[DFT (LDA)] MgAlNO in Pmc21: hole mass (harmonic mean over directions) = 1.394 m_e
[DFT-r2SCAN] CdBH5 in C2/c, -1.5% biaxial strain in the (001) plane, other dimensions held: hole mass (harmonic mean over directions) = 0.895 m_e
[SCAN] C32H22Br2O2 in P-1, triclinic (remark: doubtful): hole mass (harmonic mean over directions) = 1.453 m_e
[DFT (LDA)] C2H2N2O in Pnma, orthorhombic: hole mass (harmonic mean over directions) = 3.819 m_e
[LAK] SrCaS2O8 in R-3, rhombohedral, ε_[0001] = +0.8%, uniaxial: hole mass (harmonic mean over directions) = 2.788 m_e
[DFT-r2SCAN] Y3TaO7 in Cmcm, orthorhombic: hole mass (harmonic mean over directions) = 1.733 m_e
[DFT (LDA)] Rb2LiAuH6 in I4/mmm, tetragonal: hole mass (harmonic mean over directions) = 0.733 m_e
[DFT-PBEsol] ilmenite cadmium titanate in R-3, rhombohedral (remark: doubtful): hole mass (harmonic mean over directions) = 1.388 m_e
[DFT-PBEsol] Na2FeC5N6H4O3 in Pnnm, orthorhombic, (001)-plane biaxial strain: -3%, cell clamped out of plane (remark: doubtful): hole mass (harmonic mean over directions) = 4.741 m_e
[DFT (LDA)] SbB3N4 in Cm, monoclinic, lattice fixed to that of AlB3N4 (remark: doubtful: the gap is so narrow that the bands may be inverted): hole mass (harmonic mean over directions) = 0.989 m_e
[DFT-r2SCAN] K2LiAg3V2O8 in P-4, tetragonal, under biaxial strain of +1% in the (001) plane: hole mass (harmonic mean over directions) = 1.638 m_e, energy relative to the unstrained cell = 0.521 meV/atom, mean in-plane stress, positive in tension = 0.646 GPa
[rVV10] VS2H in R3m, rhombohedral, ε_[1-100] = +2%, uniaxial: hole mass (harmonic mean over directions) = 2.580 m_e, energy relative to the unstrained cell = 2.907 meV/atom, uniaxial stress, positive in tension = 3.375 GPa
[SCAN+rVV10] InB6Sb7 in R3, rhombohedral: hole mass (harmonic mean over directions) = 0.186 m_e
[DFT-HSE06] AgScF4 in P4/mmm (remark: doubtful): hole mass (harmonic mean over directions) = 4.080 m_e
[DFT-PBEsol] Sr5N2Se2 in C2/m, -3% biaxial strain in the (001) plane: hole mass (harmonic mean over directions) = 1.589 m_e, energy relative to the unstrained cell = 14.73 meV/atom, mean in-plane stress, positive in tension = -3.055 GPa
[DFT (LDA)] C2H5N11O2 in P-1 (remark: doubtful): hole mass (harmonic mean over directions) = 7.527 m_e
[DFT-PBEsol] Cs2BaGe2Te4 in C2/m, monoclinic, lattice fixed to that of Cs2BaSn2Te4 (remark: doubtful): hole mass (harmonic mean over directions) = 0.719 m_e
[r²SCAN+D3(BJ)] Ge6H14O5 in C2, monoclinic, external pressure of 3 GPa (remark: doubtful): hole mass (harmonic mean over directions) = 1.594 m_e
[DFT-r2SCAN] In3GaAl3P7 in R3m, rhombohedral, under biaxial strain of -2% in the (0001) plane: hole mass (harmonic mean over directions) = 0.333 m_e, energy relative to the unstrained cell = 10.18 meV/atom, mean in-plane stress, positive in tension = -3.687 GPa
[SCAN] Cu2SiSe3 in Cmc21: hole mass (harmonic mean over directions) = 0.666 m_e
[rev-vdW-DF2] Bi4Se7S in Cm, -0.8% uniaxial strain along [010]: hole mass (harmonic mean over directions) = 0.234 m_e, energy relative to the unstrained cell = 0.329 meV/atom, uniaxial stress, positive in tension = -0.448 GPa
[r²SCAN+rVV10] C2I4O2Pt2 in C2/c, monoclinic (remark: doubtful): hole mass (harmonic mean over directions) = 1.758 m_e
[DFT-PBEsol] wurtz-stannite MgCu2SiS4, under biaxial strain of +0.75% in the (100) plane: hole mass (harmonic mean over directions) = 0.756 m_e, energy relative to the unstrained cell = 0.726 meV/atom, mean in-plane stress, positive in tension = 0.919 GPa
[HLE17] KNaTlPO4 in I-4, tetragonal (remark: doubtful): hole mass (harmonic mean over directions) = 2.041 m_e